First-principles data

We ran r2SCAN-D4/SMD//B3LYP-D4 on aqueous-phase rupture of the Ge–O linkage in Ge(OH)₃-OSi(OH)₃, a cluster mimicking the oxide on SiGe, by HF in the presence of H₃O⁺ (3 additional explicit water molecules, 1 M preassociated etchant, associative pathway) (remark: this method missed its lab check) and found that its Gibbs free energy of association of the separated reactants into the reactant complex at 25 °C is 18.8 kJ/mol, its ΔG_TS1 referenced to the separate reactants (Ge–F bond making and H transfer, T = 25 °C) is 24.9 kJ/mol, its free energy of intermediate 1 (adduct) at 25 °C with respect to the separated reactants is 12.6 kJ/mol, its TS2 free energy referenced to the free reactants (H-transfer step, T = 25 °C) is 11.5 kJ/mol, its ΔG of the second intermediate vs. separated reactants (adduct, 25 °C) is 11.5 kJ/mol and its relative Gibbs energy of TS3 (Ge-O scission, 25 °C, separated reactants = 0) is 20.4 kJ/mol. When the Si–O bond-breaking reaction of the OH⁻ anion with the titanium silicate cluster Si(OH)₃-OTi(OH)₃ in water (associative attack at 1 molar etchant, with 3 more water molecules included explicitly) is calculated with PBE0-D3(BJ)/SMD//B3LYP-D4 (remark: this method missed its lab check; includes the metal's uptake of water; the metal may hold too few waters; forms with a further bridge, which can be much lower, were left out), the Gibbs free energy of association of the separated reactants into the reactant complex at 25 °C is -57.3 kJ/mol, the G_rel of the 1st TS (Si–O formation with 2-fold H transfer, 25 °C, separated reactants as reference) is 21.8 kJ/mol, the Gibbs free energy of the intermediate (adduct) relative to the separated reactants at 25 °C is -1.6 kJ/mol, the G_rel(TS2) at 25 °C (Si–O bond rupture, isolated reactants = 0) is 13.3 kJ/mol and the Gibbs free energy change from the separated reactants to the product complex at 25 °C is -31.6 kJ/mol. We ran PBE0-D3(BJ)/SMD//B3LYP-D4 on the aqueous-phase hydrolysis of the Si-O linkage by H₃O⁺ in the SiF₃-OSiF₃ cluster representing SiO₂ (associative attack at 1 molar etchant, with 3 more water molecules included explicitly) (remark: this method missed its lab check; probably too high, as the hydronium must stay beside the bond) and found that its Gibbs free energy of association of the separated reactants into the reactant complex at 25 °C is 41.1 kJ/mol, its free energy of intermediate 1 (adduct) at 25 °C with respect to the separated reactants is 43.1 kJ/mol, its TS2 free energy referenced to the free reactants (H-transfer step, T = 25 °C) is 52.5 kJ/mol, its ΔG of the second intermediate vs. separated reactants (adduct, 25 °C) is 46.8 kJ/mol, its TS3 free energy vs. free reactants (H transfer with Si-O bond rupture, 25 °C) is 65.6 kJ/mol and its Gibbs free energy change from the separated reactants to the product complex at 25 °C is 39.8 kJ/mol. When Si–O bond cleavage in Si(OH)₃-OSi(OH)F₂ (a cluster model of SiO₂) by HF₂⁻ in aqueous solution (associative attack at 1 molar etchant, with 3 more water molecules included explicitly) is calculated with r2SCAN-D4/SMD//B3LYP-D4 (remark: this method missed its lab check), the Gibbs free energy of association of the separated reactants into the reactant complex at 25 °C is -19.2 kJ/mol, the activation free energy from the separated reactants to the first transition state (Si–F bond formation) at 25 °C is 15.7 kJ/mol, the Gibbs free energy of the intermediate (adduct) relative to the separated reactants at 25 °C is -4.6 kJ/mol, the Gibbs energy of the Si–O cleavage/H-transfer transition state TS2 at 25 °C relative to the reactants at infinite separation is 19.0 kJ/mol and the Gibbs free energy change from the separated reactants to the product complex at 25 °C is -28.4 kJ/mol. We ran PBE0-D3(BJ)/SMD//B3LYP-D4 on F⁻-induced Si–O scission of Si(NH₂)(OH)₂-OSiH₃ (SiON cluster model) in water (associative attack at 1 molar etchant, with 3 more water molecules included explicitly) (remark: this method missed its lab check) and found that its Gibbs free energy of association of the separated reactants into the reactant complex at 25 °C is 10.7 kJ/mol, its activation free energy from the separated reactants to the first transition state (Si–F bond formation) at 25 °C is 39.6 kJ/mol, its Gibbs free energy of the intermediate (adduct) relative to the separated reactants at 25 °C is 28.7 kJ/mol, its G_rel(TS2) at 25 °C (Si–O bond rupture, isolated reactants = 0) is 60.6 kJ/mol and its Gibbs free energy change from the separated reactants to the product complex at 25 °C is 9.6 kJ/mol. When aqueous H₂O₂ oxidation, with NH₃ participating, of the Ge–Si bond in a cluster mimicking SiGe (Ge(SiH₃)(OH)₂-SiH₃) (stepwise oxidation by 1 molar preassociated etchant with 3 added explicit waters) is calculated with LC-ωPBE-D3(BJ)/SMD//B3LYP-D4 (remark: this method missed its lab check), the Gibbs free energy of association of the separated reactants into the reactant complex at 25 °C is 21.0 kJ/mol, the ΔG_TS1 referenced to the separate reactants (Si–O bond making and H transfer, T = 25 °C) is 39.7 kJ/mol, the Gibbs free energy of the first intermediate (bond intact) relative to the separated reactants at 25 °C is 43.2 kJ/mol, the G_rel(TS2) at 25 °C (Ge–Si bond rupture, isolated reactants = 0) is 71.8 kJ/mol, the Gibbs energy of the second reaction intermediate referenced to the infinitely separated reactants (after bond scission, with no group in its place, 25 °C) is 46.4 kJ/mol and the Gibbs energy of the third transition state relative to the separated reactants (Ge-O forms, Si-O forms and O-O breaks, 25 °C) is 106.9 kJ/mol. When the aqueous cleavage of the Si-O bond of Si(CH3)(OH)2-OSiH3 (a cluster model of a low-k organosilicate) by water (helped by NH4⁺) (associative attack at 1 molar etchant, with 3 more water molecules included explicitly) is calculated with r2SCAN-D4/SMD//B3LYP-D4 (remark: this method missed its lab check), the Gibbs free energy of association of the separated reactants into the reactant complex at 25 °C is 13.0 kJ/mol, the G_rel of the 1st TS (Si–O formation with 2-fold H transfer, 25 °C, separated reactants as reference) is 93.9 kJ/mol, the Gibbs free energy of the intermediate (adduct) relative to the separated reactants at 25 °C is 93.7 kJ/mol, the ΔG(TS2, Si–O cleavage + 2 H transfers) vs. separated reactants at 25 °C is 94.2 kJ/mol and the Gibbs free energy change from the separated reactants to the product complex at 25 °C is 28.9 kJ/mol. We ran r2SCAN-D4/SMD//B3LYP-D4 on the aqueous cleavage of the Si-O bond of SiF2-O in the ring SiF2O(SiH2O)4 (a cluster model of SiO2) by HF with H3O⁺ (3 further explicit waters, etchant at 1 mol/L, its parts already together, associative path) (remark: this method missed its lab check) and found that its Gibbs free energy of association of the separated reactants into the reactant complex at 25 °C is 36.8 kJ/mol, its ΔG_TS1 referenced to the separate reactants (Si–F bond making and H transfer, T = 25 °C) is 51.0 kJ/mol, its free energy of intermediate 1 (adduct) at 25 °C with respect to the separated reactants is 35.8 kJ/mol, its ΔG of the second intermediate vs. separated reactants (adduct, 25 °C) is 48.0 kJ/mol and its Gibbs free energy change from the separated reactants to the product complex at 25 °C is 31.4 kJ/mol. We ran ωB97M-V/SMD//B3LYP-D4 on the breaking of the Si-O bond in Si(OH)₃-OH with HF₂⁻ as the aqueous etching species (no further explicit waters, etchant at 1 mol/L, associative path) (remark: this method missed its lab check; with so few waters the separated reactants lie too high, so the etchant seems too reactive) and found that its Gibbs free energy of association of the separated reactants into the reactant complex at 25 °C is -7.3 kJ/mol, its activation free energy from the separated reactants to the first transition state (Si–F bond formation) at 25 °C is 27.7 kJ/mol, its Gibbs free energy of the intermediate (adduct) relative to the separated reactants at 25 °C is 9.6 kJ/mol, its Gibbs energy of the Si–O cleavage/H-transfer transition state TS2 at 25 °C relative to the reactants at infinite separation is 20.7 kJ/mol and its Gibbs free energy change from the separated reactants to the product complex at 25 °C is -30.4 kJ/mol. We ran LC-ωPBE-D3(BJ)/SMD//B3LYP-D4 on the aqueous oxidation of the Si-Si bond of SiH2(OH)-SiH2BH3⁻ (a cluster model of boron-doped silicon) by peracetic acid (stepwise oxidation mechanism, 3 additional explicit waters, etchant concentration 1 mol/L) (remark: this method missed its lab check) and found that its Gibbs free energy of association of the separated reactants into the reactant complex at 25 °C is 20.7 kJ/mol, its activation free energy from the separated reactants to the first transition state (Si–O bond formation) at 25 °C is 100.4 kJ/mol, its Gibbs free energy of the intermediate (adduct) relative to the separated reactants at 25 °C is 45.3 kJ/mol, its Gibbs energy of the second transition state relative to the separated reactants (2 Si-O bonds form, Si-Si breaks and O-O breaks, 25 °C) is 112.4 kJ/mol and its Gibbs free energy change from the separated reactants to the product complex at 25 °C is -507.3 kJ/mol. When the aqueous cleavage of the B-O bond of B(OH)2-OPO(OH)2 (a cluster model of borophosphosilicate glass) by F⁻ (associative attack at 1 molar etchant, with 3 more water molecules included explicitly) is calculated with LC-ωPBE-D3(BJ)/SMD//B3LYP-D4 (remark: this method missed its lab check), the Gibbs free energy of association of the separated reactants into the reactant complex at 25 °C is -25.0 kJ/mol, the ΔG_TS1 referenced to the separate reactants (B–F bond making and H transfer, T = 25 °C) is 5.3 kJ/mol, the Gibbs free energy of the intermediate (adduct) relative to the separated reactants at 25 °C is -35.6 kJ/mol, the G_rel(TS2) at 25 °C (B–O bond rupture, isolated reactants = 0) is 3.0 kJ/mol and the Gibbs free energy change from the separated reactants to the product complex at 25 °C is -33.2 kJ/mol. When the aqueous cleavage of the Si-O bond of Si(CH3)(OH)2-OH (a cluster model of a low-k organosilicate) by H3PO4 (3 further explicit waters, etchant at 1 mol/L, associative path) is calculated with r2SCAN-D4/SMD//B3LYP-D4 (remark: this method missed its lab check), the Gibbs free energy of association of the separated reactants into the reactant complex at 25 °C is 5.3 kJ/mol, the ΔG_TS1 referenced to the separate reactants (Si–O bond making and H transfer, T = 25 °C) is 65.5 kJ/mol, the free energy of intermediate 1 (adduct) at 25 °C with respect to the separated reactants is 49.1 kJ/mol, the ΔG of the second intermediate vs. separated reactants (adduct, 25 °C) is 57.8 kJ/mol and the Gibbs free energy change from the separated reactants to the product complex at 25 °C is -1.3 kJ/mol. When Si-H bond oxidation by H₂O₂ in aqueous solution (Si cluster model Si(SiH₃)₂(OH)-H) (stepwise oxidation mechanism, 3 additional explicit waters, etchant concentration 1 mol/L) is calculated with ωB97M-V/SMD//B3LYP-D4 (remark: this method missed its lab check), the Gibbs free energy of association of the separated reactants into the reactant complex at 25 °C is 23.3 kJ/mol, the G_rel of the 1st TS (Si–O formation with 3-fold H transfer, 25 °C, separated reactants as reference) is 84.9 kJ/mol, the Gibbs free energy of the intermediate (adduct) relative to the separated reactants at 25 °C is 30.6 kJ/mol and the Gibbs free energy change from the separated reactants to the product complex at 25 °C is -419.1 kJ/mol. When the SiH(OH)₂-NHSiH₃ + H₃O⁺ acid hydrolysis reaction in water (Si–N cleavage, silicon nitride cluster model) (associative attack at 1 molar etchant, with 3 more water molecules included explicitly) is calculated with LC-ωPBE-D3(BJ)/SMD//B3LYP-D4 (remark: this method missed its lab check), the Gibbs free energy of association of the separated reactants into the reactant complex at 25 °C is 30.4 kJ/mol, the Gibbs free energy of the intermediate (adduct) relative to the separated reactants at 25 °C is 21.9 kJ/mol, the Gibbs energy of the Si–N cleavage/H-transfer transition state TS2 at 25 °C relative to the reactants at infinite separation is 29.4 kJ/mol and the Gibbs free energy change from the separated reactants to the product complex at 25 °C is -29.1 kJ/mol. We ran PBE0-D3(BJ)/SMD//B3LYP-D4 on the aqueous cleavage of the Si-O bond of Si(OH)F2-OSi(OH)3 (a cluster model of SiO2) by OH⁻ (3 further explicit waters, etchant at 1 mol/L, associative path) (remark: this method missed its lab check) and found that its Gibbs free energy of association of the separated reactants into the reactant complex at 25 °C is -53.5 kJ/mol, its ΔG_TS1 referenced to the separate reactants (Si–O bond making and H transfer, T = 25 °C) is -10.5 kJ/mol, its Gibbs free energy of the intermediate (adduct) relative to the separated reactants at 25 °C is -61.6 kJ/mol, its G_rel(TS2) at 25 °C (Si–O bond rupture, isolated reactants = 0) is -8.6 kJ/mol and its Gibbs free energy change from the separated reactants to the product complex at 25 °C is -54.4 kJ/mol. When the splitting in aqueous solution, by the F⁻ anion with the NH₄⁺ cation, of the Si–N bond in the Si(NHSiH₃)₂(OH)-NHSiH₃ cluster used to model silicon nitride (3 additional explicit water molecules, 1 M preassociated etchant, associative pathway) is calculated with ωB97M-V/SMD//B3LYP-D4 (remark: this method missed its lab check), the Gibbs free energy of association of the separated reactants into the reactant complex at 25 °C is 15.3 kJ/mol, the activation free energy from the separated reactants to the first transition state (Si–F bond formation) at 25 °C is 79.0 kJ/mol, the Gibbs free energy of the intermediate (adduct) relative to the separated reactants at 25 °C is 21.1 kJ/mol, the G_rel(TS2) at 25 °C (Si–N bond rupture, isolated reactants = 0) is 23.7 kJ/mol and the Gibbs free energy change from the separated reactants to the product complex at 25 °C is 2.4 kJ/mol. When the aqueous cleavage of the Si-Si bond of Si(OSiH3)3-SiH3 (a cluster model of silicon under its native oxide) by HF (associative attack at 1 molar etchant, with 3 more water molecules included explicitly) is calculated with r2SCAN-D4/SMD//B3LYP-D4 (remark: this method missed its lab check), the Gibbs free energy of association of the separated reactants into the reactant complex at 25 °C is 36.3 kJ/mol, the G_rel of the 1st TS (Si–F formation with 2-fold H transfer, 25 °C, separated reactants as reference) is 52.0 kJ/mol, the free energy of intermediate 1 (adduct) at 25 °C with respect to the separated reactants is 47.7 kJ/mol, the free energy of the second transition state (Si–Si bond breaking) with respect to the isolated reactants at 25 °C is 99.3 kJ/mol, the G(INT2) − G(separated reactants) at 25 °C (bond broken, new group on the center) is 87.9 kJ/mol and the ΔG(TS3, H transfer) vs. separated reactants at 25 °C is 87.2 kJ/mol. When the aqueous HCl etch reaction that breaks the In-O bond of [In(OH)₃-OSi(OH)₃]⁻ (In-silicate model cluster) (3 extra explicit H2O, [preassociated etchant] = 1 M, via initial coordination of the entering group to the metal) is calculated with ωB97M-V/C-PCM//B3LYP-D4 (remark: this method missed its lab check; includes the metal's uptake of water; the metal may hold too few waters; forms with a further bridge, which can be much lower, were left out), the Gibbs free energy of association of the separated reactants into the reactant complex at 25 °C is -69.3 kJ/mol, the activation free energy from the separated reactants to the first transition state (In–Cl bond formation) at 25 °C is -66.3 kJ/mol, the relative Gibbs energy of intermediate 1 (bond intact, new group other than H2O on the metal center, 25 °C, separated reactants = 0) is -95.1 kJ/mol, the free energy of the second transition state (2 hydrogen transfers) with respect to the isolated reactants at 25 °C is -57.9 kJ/mol, the ΔG of the second intermediate vs. separated reactants (bond intact, new ligand other than H2O on the metal, 25 °C) is -82.6 kJ/mol and the relative Gibbs energy of TS3 (In-O scission, 25 °C, separated reactants = 0) is -69.7 kJ/mol. We ran ωB97M-V/SMD//B3LYP-D4 on the splitting of the silicon model compound Si(OH)₃-SiH₃ at the Si-Si bond by the OH⁻ anion in water (no further explicit waters, etchant at 1 mol/L, associative path) (remark: this method missed its lab check; with so few waters the separated reactants lie too high, so the etchant seems too reactive) and found that its Gibbs free energy of association of the separated reactants into the reactant complex at 25 °C is -55.7 kJ/mol, its activation free energy from the separated reactants to the first transition state (Si–O bond formation) at 25 °C is -2.9 kJ/mol, its free energy of intermediate 1 (adduct) at 25 °C with respect to the separated reactants is -39.4 kJ/mol, its G(INT2) − G(separated reactants) at 25 °C (bond broken, new group on the center) is -79.2 kJ/mol, its ΔG(TS3, H transfer) vs. separated reactants at 25 °C is -70.2 kJ/mol and its Gibbs free energy change from the separated reactants to the product complex at 25 °C is -150.6 kJ/mol. We ran r2SCAN-D4/SMD//B3LYP-D4 on the aqueous cleavage of the Si-N bond of Si(OH)3-N(SiH3)2 (a cluster model of silicon nitride) by HF (3 further explicit waters, etchant at 1 mol/L, associative path) (remark: this method missed its lab check) and found that its Gibbs free energy of association of the separated reactants into the reactant complex at 25 °C is 12.7 kJ/mol, its G_rel of the 1st TS (Si–F formation with 2-fold H transfer, 25 °C, separated reactants as reference) is 55.0 kJ/mol, its free energy of intermediate 1 (adduct) at 25 °C with respect to the separated reactants is 33.4 kJ/mol, its TS2 free energy referenced to the free reactants (H-transfer step, T = 25 °C) is 50.7 kJ/mol, its ΔG of the second intermediate vs. separated reactants (adduct, 25 °C) is 16.1 kJ/mol and its relative Gibbs energy of TS3 (Si-N scission, 25 °C, separated reactants = 0) is 15.5 kJ/mol. When the aqueous cleavage of the Ga-P bond of GaCl2(H2O)-PH2 (a cluster model of GaP) by H3PO4 (3 further explicit waters, etchant at 1 mol/L, a path on which the metal first binds the new group) is calculated with LC-ωPBE-D3(BJ)/SMD//B3LYP-D4 (remark: this method missed its lab check; includes the metal's uptake of water; the metal may hold too few waters), the Gibbs free energy of association of the separated reactants into the reactant complex at 25 °C is 2.5 kJ/mol, the activation free energy from the separated reactants to the first transition state (Ga–O bond formation) at 25 °C is 42.5 kJ/mol, the relative Gibbs energy of intermediate 1 (bond intact, new group other than H2O on the metal center, 25 °C, separated reactants = 0) is -20.1 kJ/mol, the free energy of the second transition state (2 hydrogen transfers) with respect to the isolated reactants at 25 °C is 14.9 kJ/mol, the ΔG of the second intermediate vs. separated reactants (bond intact, new ligand other than H2O on the metal, 25 °C) is -23.8 kJ/mol and the relative Gibbs energy of TS3 (Ga-P scission, 25 °C, separated reactants = 0) is -4.1 kJ/mol. We ran ωB97M-V/SMD//B3LYP-D4 on the aqueous cleavage of the Si-N bond of Si(OH)3-N(SiH3)2 (a cluster model of silicon nitride) by HF2⁻ with NH4⁺ (3 further explicit waters, etchant at 1 mol/L, its parts already together, associative path) (remark: this method missed its lab check) and found that its Gibbs free energy of association of the separated reactants into the reactant complex at 25 °C is 26.7 kJ/mol, its ΔG_TS1 referenced to the separate reactants (Si–F bond making and H transfer, T = 25 °C) is 54.2 kJ/mol, its free energy of intermediate 1 (adduct) at 25 °C with respect to the separated reactants is 38.6 kJ/mol, its TS2 free energy referenced to the free reactants (H-transfer step, T = 25 °C) is 62.6 kJ/mol, its ΔG of the second intermediate vs. separated reactants (adduct, 25 °C) is 25.8 kJ/mol and its relative Gibbs energy of TS3 (Si-N scission, 25 °C, separated reactants = 0) is 26.1 kJ/mol. When Si–O bond cleavage in Si(OSiH₃)₂(OCH₃)-OSiH₃ (a cluster model of SiO₂) by OH⁻ in aqueous solution (associative attack at 1 molar etchant, with 3 more water molecules included explicitly) is calculated with LC-ωPBE-D3(BJ)/SMD//B3LYP-D4 (remark: this method missed its lab check), the Gibbs free energy of association of the separated reactants into the reactant complex at 25 °C is 41.2 kJ/mol, the activation free energy from the separated reactants to the first transition state (Si–O bond formation) at 25 °C is 62.5 kJ/mol, the Gibbs free energy of the intermediate (adduct) relative to the separated reactants at 25 °C is 8.1 kJ/mol, the G_rel(TS2) at 25 °C (Si–O bond rupture, isolated reactants = 0) is 36.5 kJ/mol and the Gibbs free energy change from the separated reactants to the product complex at 25 °C is -6.6 kJ/mol. When the HF-assisted Si-O hydrolysis step in aqueous etching of SiO₂ (modeled by the Si(OSiH₃)₂F-OSiH₃ cluster) (associative attack at 1 molar etchant, with 3 more water molecules included explicitly) is calculated with r2SCAN-D4/SMD//B3LYP-D4 (remark: this method missed its lab check), the Gibbs free energy of association of the separated reactants into the reactant complex at 25 °C is 24.1 kJ/mol, the activation free energy from the separated reactants to the first transition state (Si–O bond formation) at 25 °C is 56.3 kJ/mol, the Gibbs free energy of the intermediate (adduct) relative to the separated reactants at 25 °C is 43.9 kJ/mol, the ΔG(TS2, Si–O cleavage + 3 H transfers) vs. separated reactants at 25 °C is 57.7 kJ/mol and the Gibbs free energy change from the separated reactants to the product complex at 25 °C is 29.5 kJ/mol. When F⁻-induced Ge–Si bond scission in the SiGe model cluster Ge(OH)₂F-SiH₃ in water (associative attack at 1 molar etchant, with 3 more water molecules included explicitly) is calculated with ωB97M-V/C-PCM//B3LYP-D4 (remark: this method missed its lab check), the Gibbs free energy of association of the separated reactants into the reactant complex at 25 °C is 13.2 kJ/mol, the free energy of intermediate 1 (adduct) at 25 °C with respect to the separated reactants is -7.0 kJ/mol, the G_rel(TS2) at 25 °C (Ge–Si bond rupture, isolated reactants = 0) is 142.4 kJ/mol, the G(INT2) − G(separated reactants) at 25 °C (bond broken, new group on the center) is 139.4 kJ/mol and the Gibbs free energy change from the separated reactants to the product complex at 25 °C is -35.6 kJ/mol. We ran ωB97M-V/C-PCM//B3LYP-D4 on the splitting of the silicon model compound Si(SiH₃)F₂-SiH₃ at the Si-Si bond by the OH⁻ anion in water (associative attack at 1 molar etchant, with 3 more water molecules included explicitly) (remark: this method missed its lab check) and found that its Gibbs free energy of association of the separated reactants into the reactant complex at 25 °C is 24.2 kJ/mol, its G_rel of the 1st TS (Si–O formation with 2-fold H transfer, 25 °C, separated reactants as reference) is 31.9 kJ/mol, its free energy of intermediate 1 (adduct) at 25 °C with respect to the separated reactants is -59.1 kJ/mol, its free energy of the second transition state (Si–Si bond breaking) with respect to the isolated reactants at 25 °C is -19.5 kJ/mol, its G(INT2) − G(separated reactants) at 25 °C (bond broken, new group on the center) is -29.8 kJ/mol and its free energy of the third transition state (2 hydrogen transfers) relative to the isolated reactants at 25 °C is -21.1 kJ/mol. When the aqueous cleavage of the Si-N bond of Si(CH3)(NH2)2-NHSiH3 (a cluster model of SiCN) by HF (3 further explicit waters, etchant at 1 mol/L, associative path) is calculated with ωB97M-V/C-PCM//B3LYP-D4 (remark: this method missed its lab check), the Gibbs free energy of association of the separated reactants into the reactant complex at 25 °C is 10.6 kJ/mol, the activation free energy from the separated reactants to the first transition state (Si–O bond formation) at 25 °C is 39.0 kJ/mol, the free energy of intermediate 1 (adduct) at 25 °C with respect to the separated reactants is 6.0 kJ/mol, the free energy of the second transition state (2 hydrogen transfers) with respect to the isolated reactants at 25 °C is 18.2 kJ/mol, the ΔG of the second intermediate vs. separated reactants (adduct, 25 °C) is 0.6 kJ/mol and the free energy of the third transition state (2 hydrogen transfers) relative to the isolated reactants at 25 °C is 10.7 kJ/mol. We ran LC-ωPBE-D3(BJ)/SMD//B3LYP-D4 on the aqueous cleavage of the Sn-O bond of Sn(OH)3-OSi(OH)3 (a cluster model of a silicate of Sn) by water (microsolvated by 3 additional waters, hydrolysis in pure water) (remark: this method missed its lab check; includes the metal's uptake of water; the metal may hold too few waters; forms with a further bridge, which can be much lower, were left out) and found that its Gibbs free energy of association of the separated reactants into the reactant complex at 25 °C is -40.4 kJ/mol and its Gibbs free energy change from the separated reactants to the product complex at 25 °C is -15.8 kJ/mol. When aqueous-phase Ti–O bond scission by HF + H₃O⁺ in the TiO₂ model cluster Ti(OH)₂F-OTi(OH)₃ (3 extra explicit H2O, [preassociated etchant] = 1 M, via initial coordination of the entering group to the metal) is calculated with ωB97M-V/SMD//B3LYP-D4 (remark: this method missed its lab check; includes the metal's uptake of water; the metal may hold too few waters; forms with a further bridge, which can be much lower, were left out), the Gibbs free energy of association of the separated reactants into the reactant complex at 25 °C is -3.2 kJ/mol, the relative Gibbs energy of intermediate 1 (bond intact, new group other than H2O on the metal center, 25 °C, separated reactants = 0) is -72.9 kJ/mol, the TS2 free energy referenced to the free reactants (H-transfer step, T = 25 °C) is -36.0 kJ/mol, the ΔG of the second intermediate vs. separated reactants (bond intact, new ligand other than H2O on the metal, 25 °C) is -48.3 kJ/mol, the relative Gibbs energy of TS3 (Ti-O scission, 25 °C, separated reactants = 0) is -10.6 kJ/mol and the Gibbs free energy change from the separated reactants to the product complex at 25 °C is -36.4 kJ/mol. We ran ωB97M-V/SMD//B3LYP-D4 on the reaction in which HF₂⁻ cleaves the Sn–N bond of Sn(OH)₃-NHSn(OH)₃, a model fragment of an oxidised tin nitride surface, in an aqueous medium (with 3 extra explicit water molecules and 1 M etchant, route where the new group first attaches to the metal) (remark: this method missed its lab check; includes the metal's uptake of water; the metal may hold too few waters; forms with a further bridge, which can be much lower, were left out) and found that its Gibbs free energy of association of the separated reactants into the reactant complex at 25 °C is -102.2 kJ/mol, its ΔG_TS1 referenced to the separate reactants (Sn–F bond making and H transfer, T = 25 °C) is -91.8 kJ/mol, its relative Gibbs energy of intermediate 1 (bond intact, new group other than H2O on the metal center, 25 °C, separated reactants = 0) is -132.3 kJ/mol, its ΔG(TS2, Sn–F formation + H transfer) vs. separated reactants at 25 °C is -75.1 kJ/mol, its ΔG of the second intermediate vs. separated reactants (bond intact, new ligand other than H2O on the metal, 25 °C) is -133.7 kJ/mol and its relative Gibbs energy of TS3 (Sn-N scission, 25 °C, separated reactants = 0) is -80.1 kJ/mol. We ran ωB97M-V/C-PCM//B3LYP-D4 on Mo–O bond cleavage in MoO₂(OH)-OMoO₂OH (a cluster model of MoO₃) by OH⁻ in aqueous solution (hydrolysis reaction, 3 additional explicit waters, etchant concentration 1 mol/L) (remark: this method missed its lab check; includes the metal's uptake of water; the metal may hold too few waters; forms with a further bridge, which can be much lower, were left out) and found that its Gibbs free energy of association of the separated reactants into the reactant complex at 25 °C is -112.8 kJ/mol, its activation free energy ΔG‡ for breaking the Mo-O bond at 25 °C (referenced to infinitely separated reactants) is -91.9 kJ/mol and its Gibbs free energy change from the separated reactants to the product complex at 25 °C is -98.4 kJ/mol. When the cleavage of the Sc–O bond by HCl in water for the Sc(OH)F(H₂O)-OSc(OH)₂(H₂O) cluster model of Sc₂O₃ (3 extra explicit H2O, [preassociated etchant] = 1 M, via initial coordination of the entering group to the metal) is calculated with ωB97M-V/C-PCM//B3LYP-D4 (remark: this method missed its lab check; includes the metal's uptake of water; the metal may hold too few waters; forms with a further bridge, which can be much lower, were left out), the Gibbs free energy of association of the separated reactants into the reactant complex at 25 °C is -158.0 kJ/mol, the relative Gibbs energy of intermediate 1 (bond intact, new group other than H2O on the metal center, 25 °C, separated reactants = 0) is -146.8 kJ/mol, the free energy of the second transition state (2 hydrogen transfers) with respect to the isolated reactants at 25 °C is -90.4 kJ/mol, the ΔG of the second intermediate vs. separated reactants (bond intact, new ligand other than H2O on the metal, 25 °C) is -100.1 kJ/mol, the relative Gibbs energy of TS3 (Sc-O scission, 25 °C, separated reactants = 0) is -95.8 kJ/mol and the Gibbs free energy change from the separated reactants to the product complex at 25 °C is -146.7 kJ/mol.